Simulation summary

| Compound | System | Functional | Remark | Isotropic hyperfine interaction with the indium-115 nucleus [MHz] | Principal hyperfine parameter Aii of ¹¹⁵In (smallest in magnitude) [MHz] | Principal ¹¹⁵In hyperfine coupling constant of intermediate magnitude [MHz] | Principal value of A(¹¹⁵In) with the largest magnitude [MHz] |
|---|---|---|---|---|---|---|---|
| a-InGaZnO4 (cooling rate 270 K/ps) | In atom (neighbours O at 2.07, 2.09, 2.09 and 2.10 Å; nearest metal Ga at 3.17 Å; 2.27 Å from the defect) at an O vacancy (charge +1; the missing O was bonded to 2 In and 1 Ga; nearest metals Ga at 2.0 Å, In at 2.3 Å, In at 2.6 Å, Zn at 2.8 Å and In at 3.1 Å) | HSE06 on r2SCAN geometries | not checked against measurements; a learned potential made the glass; this method's Ga and In couplings were 30 to 70% too small in two measured radicals; the isotropic part lacks core polarization; this form is never the stable one in HSE06 | 1007 | 965 | 967 | 1089 |